Crystal & Symmetry & System & Functional & Remark & Result \\
\hline
Ag2HgSnTe2S2 & #1 & (110) surface plane & r2SCAN+rVV10 & - & surface formation energy 0.4 J m⁻² \\
Ti3SnN2 & #194 & - & DFT (r2SCAN) & - & volumetric mass density 6.38 g/cm³; formation energy with respect to competing phases 34 meV/atom; cohesive energy 5.87 eV/atom; density of states at the Fermi energy 0.57 per eV per atom \\
Hf2PbC MAX phase & - & (0001) surface plane & RPA, on RPBE's structures & - & CO adsorption energy (RPA) -2.30 eV \\
Hf4N3 & #160 & (10-11) surface plane & DFT (r2SCAN) & on the first side of (10−11), next to Hf, at a higher saddle than the lowest, with the bond at 1.23 Å & ETS for N2 dissociation in r2SCAN -1.610 eV \\